Computed values

[Ni(C2H8N2)(H2O)4]2+ (solvent: water), octahedral, triplet, ligand bound by 2 amine N; ligand, in any protonation state: ethylenediamine
functional: B3LYP-D4/C-PCM with no outer waters
bond distance between the nickel centre and the ligand's amine N atom: 2.084 Å
shortest Ni–O(water) distance: 2.123 Å
d_max(Ni–OH2): 2.129 Å

[Ni(NH2OH)2(H2O)4]2+ (solvent: water), octahedral, triplet, ligand bound by 2 amine N, protonated at O on N ×2; ligand, in any protonation state: hydroxylamine
functional: B3LYP-D4/C-PCM with no outer waters
bond distance between the nickel centre and the ligand's amine N atom: 2.093 Å
shortest Ni–O(water) distance: 2.106 Å
d_max(Ni–OH2): 2.112 Å